First-principles data

RPBE predicts that H at the coincidence interface of Ir(111) with bcc Ta(110) (one solute atom per 0.77 nm², matched at 6:5 surface cells, rotated by 19.5°, Ta strained by 0.8% and -1.3%) (remark: not checked against measurements; an idealized interface, with no sites tried inside the Ta) has an E_seg at the most stable segregation site, relative to an interstitial site in bulk Ir (negative if bound) of -1.19 eV.
r2SCAN+rVV10 gives C solute at the Ir(111)∥BLG coincidence-lattice interface (most stable interstitial site, one solute atom per 0.83 nm², matched at 13:16 surface cells, rotated by 13.9°, graphene strained by -0.5% and -0.5%) (remark: not checked against measurements; an idealized interface, with no sites tried inside the graphene) a segregation energy relative to an interstitial site in bulk Ir (negative = favorable segregation) of -2.26 eV.